With r2SCAN+SOC, we obtain for the As_{Ir} defect in IrNb [P4/mmm, No. 123] (1 in 16) a DOS near EF (about ±0.4 eV) of 0.738 states/eV per atom.

With HSEsol, we obtain for a neutral Hf vacancy in HfTi4C2N3 [R3m] (40-atom cell) a DOS near EF (about ±0.4 eV) of 0.208 states/eV per atom.

With HSE12, we obtain for Nb₁₇HfC₁₅ [Cm, No. 8] a DOS near EF (about ±0.4 eV) of 0.256 states/eV per atom.

With BEEF-vdW, we obtain for a neutral Al interstitial in SrMg2Au4Al [R-3m] (32-atom cell) a DOS near EF (about ±0.4 eV) of 0.345 states/eV per atom.

With BEEF-vdW, we obtain for the neutral Pt_{Ni} defect (site 3 of 3) in Ni₂Pt₃Co [C2/m, No. 12] (36-atom cell) a DOS near EF (about ±0.4 eV) of 1.268 states/eV per atom, a spin polarisation in the vicinity of the Fermi level of -45.24 %, a M_tot per cell of 26.32 μB and a highest spin moment of any atom of 1.954 μB.

With HSE12, we obtain for the neutral V_{Ge} defect (next to 2 Ge, 2 Mo and 4 Pt) in Pt₂MoGe₃ [Pmc2₁, No. 26] (24-atom cell) a DOS near EF (about ±0.4 eV) of 0.242 states/eV per atom.

With LDA+SOC, we obtain for AlB2-type vanadium diboride [P6/mmm, No. 191] a DOS near EF (about ±0.4 eV) of 0.409 states/eV per atom.

Calculations on HfFe4Ge2 [P42/mnm] with LDA yield a DOS near EF (about ±0.4 eV) of 0.979 states/eV per atom, a spin polarisation in the vicinity of the Fermi level of -10.00 % and a highest spin moment of any atom of 1.831 μB.

Calculations on WNb₂SiGe [Pmc2₁, No. 26] with HISS+SOC yield a DOS near EF (about ±0.4 eV) of 0.423 states/eV per atom and a ΔH_mix relative to Nb₂WSi₂ (P4/mbm) and Nb₂WGe₂ (P4/mbm) of -0.098 meV atom⁻¹.

Calculations on CuRu₂Sc₃ [P4/mmm, No. 123] with PBEsol yield a DOS near EF (about ±0.4 eV) of 0.555 states/eV per atom.

With r2SCAN, we obtain for Zr substituting for V in VSiSb [P4/nmm] (1 in 8) a DOS near EF (about ±0.4 eV) of 0.304 states/eV per atom.

Calculations on Sc3HfAl8 [R3m] with PBEsol yield a DOS near EF (about ±0.4 eV) of 0.505 states/eV per atom.